Computed values

According to r2SCAN+rVV10, BaSrLaRuO6 [R3] (uniaxial [11-20] strain of +3%, laterally clamped) (remark: not the ground state) has a computed band gap of 1.0 eV.

At the r2SCAN meta-GGA level, Zr3Si3N8 [R-3m] shows a volume of 11 Å³ per atom.

According to DFT (PBEsol), Cs2Sb2STe2Se [P1] has a formation energy of -0.6 eV per atom.

According to MACE-MPA-0 (machine-learned potential), Ca2MnN2 [C2/m] (remark: without LO-TO splitting) has a highest zone-center phonon frequency of 563 cm⁻¹.

According to MACE-MPA-0 (machine-learned potential), ScY2LuO6 [P3m1] has a lowest optical phonon at the zone centre (negative if imaginary) of 71.70 cm⁻¹.

According to DFT (PBEsol), B2NP [P-4m2] (remark: without LO-TO splitting) has a highest zone-center phonon frequency of 910 cm⁻¹.

At the HISS level, Hg2SeTe [R3m] shows a computed band gap of 0.0 eV.

At the DFT (PBEsol) level, Sr3CaN2Br2 [Pm] shows a formation energy of -1.5 eV per atom.